Computed values

With r2SCAN meta-GGA, we obtain for NpCuGe in P63/mmc a shear modulus of 56 GPa and a Young's modulus of 138 GPa.
With r2SCAN meta-GGA, we obtain for orthorhombic Zn₃N₄Te in Pmn2₁ a volume of 12.6 Å³/atom.